compound, space group, case, method, remark, ¹⁷O principal hyperfine coupling constant (smallest in magnitude) [MHz], principal component of A(¹⁷O) with the second-largest magnitude [MHz], ¹⁷O HFC principal value Aii (greatest in magnitude) [MHz], core-polarization contribution to the ¹⁷O isotropic hyperfine coupling constant [MHz]
baddeleyite (ZrO2), -, "fluorine–silicon defect pair (F_O–Si_Zr), charge 0, spin 1/2, on the O site with 4 Zr at a mean 2.21 Å, about C1 symmetry, nucleus: O with 3 Zr at 2.07 to 2.15 Å, 2.85 Å from the atom with the most spin", hybrid DFT (HSE06), this charge is never the stable one, -23.5, -23.6, -31.5, 1.51
zircon-type HfSiO4, -, "phosphorus–phosphorus defect pair (P_Si–P_Si), charge +1, spin 1/2, about C1 symmetry, nucleus: O with 1 P at 1.60 Å and 2 Hf at 2.23 to 2.29 Å, 1.6 Å from the atom with the most spin", hybrid DFT (HSE06), this charge is never the stable one, -15.9, -16.2, -29.8, 2.88
Si2N2O, Cmc21, "Ni on Si's site, charge 0, spin 2, about C1 symmetry, nucleus: O with 2 Si at 1.61 to 1.63 Å, 3.77 Å from the atom with the most spin", hybrid DFT (HSE06), -, -1.71, -1.89, -4.94, 0.73
zircon-type ZrSiO4, -, "nitrogen atom occupying an oxygen lattice site, charge +2, spin 1/2, about C1 symmetry, nucleus: O with 1 Si at 1.60 Å and 2 Zr at 2.16 to 2.32 Å, 2.8 Å from the atom with the most spin", hybrid DFT (HSE06), "a lower, rearranged state exists", 0.82, 0.94, -12.9, 3.62
monoclinic HfO2, P21/c, "Si on Hf's site next to Sr on Hf's site, charge -1, spin 1/2, about C1 symmetry, nucleus: O with 1 O at 2.08 Å and 3 Hf at 2.10 to 2.16 Å, with the most spin", hybrid DFT (HSE06), this charge is never the stable one, 3.22, 3.85, -246, 71.2
HfZrO4, "Pc, no. 7", "titanium–hydrogen defect pair (Ti_Hf–H_i), polar orthorhombic phase, Hf and Zr in alternate (001) planes, charge -3, spin 1, about C1 symmetry, nucleus: O with 2 Zr at 2.05 to 2.33 Å, 1 H at 2.15 Å, 1 Hf at 2.17 Å and 1 Ti at 2.26 Å, 2.26 Å from the atom with the most spin", hybrid DFT (HSE06), -, 0.99, 2.08, 2.58, -0.07
alpha-Al2O3, -, "beryllium atom occupying an aluminum lattice site, charge +2, spin 3/2, about C3 symmetry, nucleus: O with 1 Be at 1.58 Å and 3 Al at 1.88 to 2.05 Å, 2.76 Å from the atom with the most spin, mean of 3 alike", hybrid DFT (HSE06), -, 0.02, 0.85, -5.32, 1.76
α-quartz GeO2, "P3121, no. 152", "fluorine–hafnium defect pair (F_O–Hf_Ge), charge 0, spin 1/2, about C1 symmetry, nucleus: O with 2 Ge at 1.74 to 1.75 Å, 1.75 Å from the atom with the most spin", hybrid DFT (HSE06), this charge is never the stable one, -18.5, -19.4, -62.0, 11.3